1. OsRuFe2P8 [#12]: LDA (remark: doubtful: it includes the strain energy of another functional's geometry) energy of mixing from RuFeP4 and OsFeP4 in the P2/m structure -0.758 meV/atom